{"compound": "rhombohedral Cu3Co", "space_group": "R-3m, no. 166", "system": "-3% (11-20) biaxial strain", "method": "GGA-PBEsol", "length of lattice vector c [Å]": 24.04, "ρ_calc [g/cm³]": 9.658, "mean nearest-neighbour (NN) spacing [Å]": 2.438, "minimum distance from Cu to its nearest neighbors [Å]": 2.436, "maximum first-shell Cu–neighbour separation r_max [Å]": 2.561, "strain perpendicular to the (11-20) plane [%]": 2.920}
{"compound": "Ba2ZrRuO6", "space_group": "P4/mmm", "system": "on the lattice of Sr2ZrRuO6", "method": "r²SCAN", "N(E) within ~0.2 eV of EF [states/eV per atom]": 0.184, "spin polarization near the Fermi level [%]": -87.47, "maximum local spin moment [μB]": 1.480}